Simulation summary

| Formula | Space group | Functional | Remark | Result |
|---|---|---|---|---|
| CsLi2TeI | I4mm | r2SCAN+rVV10 | - | number of electrons in occupied 5p states per I atom 5.7; centroid of the occupied I 5p PDOS (E_VBM = 0) -2.61 eV |
| Y2CBr2 | No. 164 | r2SCAN+rVV10 | - | abs(C_Q) for Br 33.4 MHz; max. NQR freq. (Br) 16.7 MHz |
| Mg3Rh3In2 | Pmmm | r²SCAN | - | elastic shear modulus 50.9 GPa; Young's modulus of elasticity 132 GPa; Poisson's coefficient ν 0.30; volumetric mass density 7.59 g/cc; bulk modulus B 110 GPa; universal elastic anisotropy index 2.1 |
| Ba5CaMg3 | No. 193 | r²SCAN | - | μ_0M 0.025 T; spin polarisation at the Fermi level -12 % |
| Sr2IrIn6 | No. 164 | r²SCAN | - | elastic shear modulus 19.0 GPa; Young's modulus of elasticity 50.6 GPa; Poisson's coefficient ν 0.33; volumetric mass density 7.54 g/cc; bulk modulus B 49.3 GPa; universal elastic anisotropy index 0.31 |
| BaCa2Ge4 | No. 71 | r²SCAN | - | worst-axis ρ_0λ 46.3 ×10⁻¹⁶ Ω m² |
| Tl2TbScTe4 | No. 10 | r2SCAN+rVV10 | 4f levels left out | E_above_hull 8 meV atom⁻¹; volumetric mass density 7.14 g/cc; E_form (SOC) -1.116 eV per atom |
| Rb2BaNb2O7 | C2/m | r²SCAN | - | electron effective mass m_e* along the a direction 0.38 m₀; electron m* (∥ b) 0.44 m₀ |